{"formula": "[MoO2(O2)2]²⁻ dianion in the aqueous phase", "case": "roughly pentagonal pyramidal, singlet, ligand bound by 4 O; ligand, in any protonation state: peroxide", "xc": "B3LYP-D4/C-PCM with no outer waters", "vibrational ZPE [kJ/mol]": 42.9, "coordination number of Mo": 6}
{"formula": "conversion of adsorbed RhCl(PF3)2 and adsorbed hydrogen into adsorbed Rh(PF3)2 and adsorbed HCl on Al/Rh-terminated RhAl(110)", "xc": "optB88-vdW//rev-vdW-DF2", "remark": "the same calculation in rev-vdW-DF2 missed its lab check; only an estimate, as no saddle converged; the top lies below the separated reactants or products", "activation energy relative to the separately adsorbed reactants [eV]": 0.50}
{"formula": "AlN", "case": "O–Si complex (ON–SiAl), ground-state structure at each charge state q", "xc": "r²SCAN", "remark": "the pair may not be bound; its two charges lie on unlike sites or axes; not checked against measurements", "(2+/0) CTL above the VBM [eV]": 3.26, "pressure derivative of the (+2/0) level position above the valence-band maximum [meV/GPa]": 16, "rate of change with pressure of E_C − E_T for the (+2/0) level [meV/GPa]": 26}
{"formula": "shorted metal-ferroelectric-metal structure of Pca2_1 Hf0.5Zr0.5O2(001) with N-terminated MoN(0001) as top and bottom electrodes", "case": "8 cation planes thick, ordered alloy, NiAs-type MoN strained to fit the film, abrupt single-domain model, polarization counted from cubic fluorite, planes counted from the interface that the polarization points away from", "xc": "r²SCAN+rVV10", "remark": "not checked against measurements; the electrode is strained by up to 8.1%; an electrode reconstructed", "LDOS at E_F (cation plane 7) [per eV per cation]": 0.00058, "LDOS at E_F (cation plane 8) [per eV per cation]": 0.0089}
{"formula": "amorphous phase of In-Ga-Zn-O with 1:1:4 cation stoichiometry", "case": "O atom (bonded to 1 In and 3 Zn; 3.30 Å from the defect) at an O vacancy holding one H (charge +1; as H on metal; the missing O was bonded to 4 Zn; nearest metals Zn at 2.1 Å, Zn at 2.3 Å, Zn at 2.4 Å, Zn at 2.6 Å and Zn at 3.3 Å)", "xc": "r²SCAN", "remark": "not checked against measurements; a learned potential made the glass; includes a lasting rearrangement of the glass; without the cell's charged background, about 0.2 eV higher per unit of positive charge; with the core hole its sign may differ", "initial-state chemical shift of the O 1s binding energy from its mean in the defect-free film [eV]": 0.06, "O 1s binding energy shift in the initial-state approximation, relative to the same atom without the defect [eV]": 0.20}
{"formula": "InP", "sg": "F-43m", "case": "antiphase boundary on (112), with a lateral rigid-body shift off the ideal structure, averaged over both inequivalent boundaries", "xc": "LDA on r²SCAN geometries", "remark": "not checked against measurements; the two boundaries charge each other, so it depends on their spacing", "fault energy per unit area [mJ/m²]": 598}
{"formula": "normal-density amorphous SiO2 generated by bond switching", "case": "one Ar atom, at one supercell's bottleneck, ringed by 12 Si and 12 O atoms and centred 2.53 Å from the nearest atom of the empty host, with a closest Ar–O contact of 2.74 Å", "xc": "r²SCAN on r²SCAN+rVV10 geometries", "remark": "the same calculation in r2SCAN+rVV10 missed its lab check on average over such films; the glass is a bond-switching model", "percolation barrier for permeation through the glass, measured from the free gas [eV]": 0.58, "diffusion barrier (highest point on the lowest-barrier path through the glass, relative to the lowest-energy site) [eV]": 0.64}
{"formula": "ordered inverse spinel Zn2SnO4", "sg": "P4_122", "case": "La-for-Zn substitution (LaZn), Wyckoff position 4c, coordinated by 4 O at an average distance of 1.99 Å", "xc": "DD-RSH-CAM + a hydrogenic model with r²SCAN's band mass", "remark": "less sure for a partly filled d or f shell; the host's gap may be too wide; this method missed its lab check", "(+/0) CTL above the VBM [eV]": 4.75, "(+/0) CTL below the CBM [eV]": 0.03}